Simulation summary

Q: What does HISS give for an O vacancy with added N near the interface of SiO2 on GaN(1-100) (0.7 Å into the amorphous SiO2 from interface 1) (remark: one site in one model; the defect moves or rebonds away from this site; includes a wider rearrangement of the stack; not checked against measurements)?
A: The final-minus-initial energy of the passivation reaction, exchanging atoms with molecular N2, at EF = Ev + Eg/2 of GaN is 0.07 eV and the defect passivation reaction energy from NH3 evolving 3/2 H2, exothermic negative, EF at midgap of GaN is 1.30 eV.

Task: estimate the harmonic transition-state theory on RPBE//rev-vdW-DF2 result for the reaction AlCl3* + NiCl2* → AlCl4* + NiCl* on Al-terminated NiAl(100) (remark: close to its periodic image, so may depend on the cell's size).
Answer: base-10 logarithm of the per-site forward rate constant in s⁻¹ at 200 °C and unit coverages 2.8, base-10 logarithm of the per-site forward rate constant in s⁻¹ at 300 °C and unit coverages 4.5, base-10 logarithm of the per-site forward rate constant in s⁻¹ at 400 °C and unit coverages 5.7 and log₁₀(k_−1/s⁻¹), reverse step, per site with θ = 1 for each reacting adsorbate, T = 300 °C 7.4